First-principles data

AgTi3Se6 (space group P-31m), element: Ag, temperature: 600, vacancies: 0 by PET-OMat corrected by r2SCAN, by classical dynamics -> log₁₀ D*_Ag (600 K, perfect crystal, value or upper limit) -5.99 log₁₀ of cm²/s, Ea for Ag diffusion (perfect lattice, DFT-corrected MLIP-MD) 0.51 eV